Compound  Symmetry  Case  Functional  Remark  Result
VMo6 (0001) surface  R-3m  18.8 Å thin film  HSE06  doubtful: it includes the strain energy of another functional's geometry  surface energy per unit area 3.33 J m-2
La4CoTe2 (100) surface  I4/mmm  7.3 Å thin film  r2SCAN  -  avg. NN distance rNN 2.897 Å; height difference between the highest and lowest nuclei in the film 5.646 Å; smallest interatomic separation 2.392 Å